Simulation summary

The etch step *TiF + HCl(g) → *TiF-Cl + H (on 1 O), where Cl is shared with Ti (HCl splitting its H-Cl bond) on anatase TiO2(101), fluorinated, with 5.2 terminal F and 5.2 bridging F nm⁻² (at a site with one Ti that starts bonded to O at 1.86, O at 1.93, O at 1.93, O at 1.96, O at 2.00 and F at 1.98 Å, 1.16 nm² cell) was studied in r²SCAN+rVV10 (remark: not checked against measurements; a lower path may exist), where its activation barrier relative to the adsorbed reactants equals 1.97 eV, its ΔE‡ measured from the separated reactants equals 1.76 eV, its backward barrier equals 0.73 eV and its effective barrier (largest energy rise from an earlier to a later state along the pathway) equals 1.97 eV.
The etch step (*O)2Si(OH)2 + HF(g) + HF(g) → (*O)2SiF(OH) + HF(g) + H2O(g) (HF replacing OH, with a second HF as the proton's relay) on amorphous SiO2 with a surface OH concentration of 4.1 × 10¹⁴ cm⁻² (at a site where one Si atom starts bonded to O at 1.60, O at 1.63, O at 1.64, O at 1.64 Å, 1.45 nm² cell) was studied in RPBE//r²SCAN+rVV10 (remark: r2SCAN+rVV10 missed its lab check on barriers; a higher saddle may lie on the way; one patch of a glass that a learned potential made; one site of one small amorphous model; the surface is metastable, as it has a lower form), where its activation barrier relative to the adsorbed state equals 1.14 eV, its energy of the TS referenced to the separated reactants equals 0.38 eV, its Ea,rev (from the adsorbed products) equals 0.84 eV and its overall activation barrier including product desorption (maximum energy increase from any state to a subsequent one) equals 1.14 eV.
The reaction Si3H8(g) → SiH(SiH3)2* + H* (dissociative adsorption; SiH(SiH3)2 goes to the Ge atom and H to the Sn atom) at the two atoms of one dimer (bare Ge and bare Sn) on otherwise H-saturated Ge(001)(2×1) (2.56 nm² cell) was studied in rev-vdW-DF2//r²SCAN+rVV10 (remark: r2SCAN+rVV10 missed its lab check on barriers; a lower path may exist), where its activation barrier relative to the adsorbed state equals 0.81 eV, its apparent barrier referenced to separated reactants equals 0.25 eV, its reverse activation barrier Ea(rev) equals 1.51 eV and its overall reaction barrier, maximum energy rise from any state to a subsequent state equals 0.81 eV.
Within RPBE//r²SCAN+rVV10, the reaction O-H* + (O)2AlMe* → (O)3Al* + CH4 (later ligand exchange; following O-H* + AlMe3 → O-AlMe2* + CH4 and then O-H* + O-AlMe2* → (O)2AlMe* + CH4; the grafted Al is bonded to two O and one OH of the surface) on hydroxylated α-Al2O3(0001) with 15.3 bridging OH/nm² (1.37 nm² cell) (remark: r2SCAN+rVV10 missed its lab check on barriers) is found to have an energy barrier of 1.13 eV and an activation energy of the reverse reaction starting from the adsorbed products of 1.18 eV.
Within rev-vdW-DF2//r²SCAN+rVV10, the ligand transfer F* + Si(CH3)4 → CH3* + SiF(CH3)3, which hands CH3 to a top Hf atom (originally bonded to 6 F) on amorphous HfOF2 (1.39 nm² cell) (remark: r2SCAN+rVV10 missed its lab check on barriers; a higher saddle may lie on the way; one site of one small amorphous model; the barrier may be largely the molecule's release from another site) is found to have an activation barrier relative to the adsorbed state of 1.96 eV, an energy of the TS referenced to the separated reactants of 1.34 eV, an Ea,rev (from the adsorbed products) of 1.18 eV and an overall activation barrier including product desorption (maximum energy increase from any state to a subsequent one) of 1.96 eV.
Within HSE06-D3(BJ)//r²SCAN+rVV10, the ligand transfer Cl* + H(Me2amd) → Me2amd* + HCl (Me2amd = N,N'-dimethylacetamidinate), which hands Me2amd to a top Hf atom (originally bonded to 4 O and 3 Cl) on Cl-terminated m-HfO2(-111) (9.2 Cl nm⁻²) (1.31 nm² cell) (remark: r2SCAN+rVV10 missed its lab check on barriers; a lower path may exist; a surface atom is also pulled from its site; includes the strain of a crowded layer; the saddle may be that of another motion) is found to have an activation barrier relative to the adsorbed state of 2.54 eV and an energy of the TS referenced to the separated reactants of 1.98 eV.
The reaction CH3* + H* → CH4(g) (recombinative desorption) at neighbouring atoms of two dimers in one row (Ge-CH3 and Ge-H) on otherwise H-saturated Ge(001)(2×1) (2.56 nm² cell) was studied in HSE06-D3(BJ)//r²SCAN+rVV10 with a ωB97M-V cluster correction (remark: r2SCAN+rVV10 missed its lab check on barriers), where its energy barrier equals 2.94 eV and its activation energy of the reverse reaction starting from the adsorbed products equals 1.70 eV.
Within r²SCAN on r²SCAN+rVV10 geometries, the reaction Si-O + H2 → Si-H + H-O of one molecule with one Si-O bond in amorphous Si4O5N2 (at the bond with the lowest transition state found) (remark: barely checked against measurements; a learned potential made the glass; probably about 0.2 eV too low, to judge by coupled cluster on molecules) is found to have an energy barrier relative to the most stable pre-reaction complex at the bond of 0.81 eV.
The reaction S-S + H2 → S-H + H-S of one molecule with one S-S bond in amorphous GeS2 (at the bond with the lowest transition state found) was studied in r²SCAN on r²SCAN+rVV10 geometries (remark: barely checked against measurements; a learned potential made the glass; probably about 0.2 eV too low, to judge by coupled cluster on molecules), where its energy barrier relative to the most stable pre-reaction complex at the bond equals 2.08 eV.
Within HSE06-D3(BJ)//r²SCAN+rVV10, the reaction H* + H* → H2(g) (recombinative desorption) at two bonded surface atoms (Ga-H and As-H) on otherwise clean GaAs(110), strained by −1.5% in its plane (1.31 nm² cell) (remark: r2SCAN+rVV10 missed its lab check on barriers; a higher saddle may lie on the way) is found to have an energy barrier of 1.43 eV and an activation energy of the reverse reaction starting from the adsorbed products of 1.34 eV.
The etch step HBr(g) → Br (on 1 Ga) + H (on 1 P) (HBr splitting its H-Br bond, starting over Ga and P) on bare (110) facet of GaP (1.25 nm² cell) was studied in r²SCAN+rVV10 (remark: not checked against measurements; no saddle was found; the barrier from the intact adsorbed state is unknown), where its ETS − EIS equals 0.00 eV.
The reaction Sr-O + NH3 → Sr-NH2 + H-O of one molecule with one Sr-O bond in SrTiO3 in the amorphous state (at one 2.5 Å bond picked as typical, with the attacked Sr bonded to 8 O, and the leaving O to 1 Ti and 4 Sr at angles of 87°, 95°, 104° and 105° to the bond) was studied in rev-vdW-DF2 on r²SCAN+rVV10 geometries (remark: barely checked against measurements; a learned potential made the glass; other bonds change too; probably about 0.2 eV too low, to judge by coupled cluster on molecules; the search is unsure in glasses with a metal; includes the molecule's move from another atom, where it may react more easily; the attacked bond doesn't fully break), where its energy barrier relative to the most stable pre-reaction complex at the bond equals 1.32 eV.
Within rev-vdW-DF2//r²SCAN+rVV10, the etch step *Mg + *OH + HF(g) → *Mg-F + H2O(g) (HF turning OH into H2O) on hydroxylated MgO(111), 13.1 bridging OH/nm² (0.91 nm² cell) (remark: not checked against measurements; the saddle may be that of another motion) is found to have an activation barrier relative to the adsorbed reactants of 1.06 eV, a ΔE‡ measured from the separated reactants of 0.22 eV and a reverse barrier height measured from the adsorbed product state of 1.71 eV.
The etch step (*GeH)(*Si)2Si(OH) + H2O(g) + H2O(g) → (*Si)2Si(OH)2 + *GeH2 + H2O(g) (H2O breaking the Si-Ge dimer bond, with a second H2O as the proton's relay) on (2×1)-reconstructed Si0.5Ge0.5(100) surface with each dimer atom terminated by one hydrogen atom (at the Si that starts bonded to O at 1.66, Si at 2.35, Si at 2.36 and Ge at 2.47 Å, whose 2.47 Å bond breaks, 1.22 nm² cell) was studied in r²SCAN+rVV10 (remark: this method missed its lab check on barriers; one random arrangement of the alloy; the saddle may be that of another motion), where its activation barrier relative to the adsorbed reactants equals 0.95 eV, its ΔE‡ measured from the separated reactants equals 0.03 eV and its reverse barrier height measured from the adsorbed product state equals 1.38 eV.
The reaction H* + H* → H2(g) (recombinative desorption) at neighbouring atoms of two dimers in one row (Si-H and Si-H) on H-covered Si0.25Ge0.75(001)-2×1, strained to the lattice of Si (−3.0%) (2.36 nm² cell) was studied in HSE06-D3(BJ)//r²SCAN+rVV10 (remark: r2SCAN+rVV10 missed its lab check on barriers; one random arrangement of the alloy), where its energy barrier equals 2.35 eV, its Ea,rev (from adsorbed products) equals 0.04 eV and its overall Ea (max. rise from any state to a later state, incl. desorption) equals 2.40 eV.
The etch step *Ti + *Br → TiBr(g) (the Ti is an adatom, and takes Br from the terrace) on Ti(0001) with a terrace Br coverage of 0.8 nm⁻² (1.19 nm² cell) was studied in r²SCAN+rVV10 (remark: not checked against measurements; r2SCAN+rVV10's magnetism here may be an artefact; the saddle may be that of another motion), where its reaction barrier equals 0.16 eV and its Ea,rev (from the adsorbed products) equals 0.19 eV.